DFT results

PBEsol+SOC run on V2Pd2GeSi [Pmc21] finished: magnetization M = 0.31 μB per atom
r2SCAN meta-GGA run on SnReF6 [R-3] finished: magnetization M = 0.38 μB per atom